First-principles data

formula, case, functional, remark, ¹⁷O quadrupolar coupling constant C_Q [MHz], EFG asymmetry parameter η
amorphous InGaZnO4 of low density (4.75 g/cm³), "O atom (bonded to 2 Ga and 1 Zn; 3.08 Å from the defect) at an O vacancy (charge 0; the missing O was bonded to 2 In and 1 Ga; nearest metals In at 1.7 Å, Ga at 1.7 Å, In at 1.8 Å, Zn at 3.4 Å and In at 3.8 Å)", DFT (r2SCAN), such values missed their lab check; a learned potential made the glass, 5.08, 0.56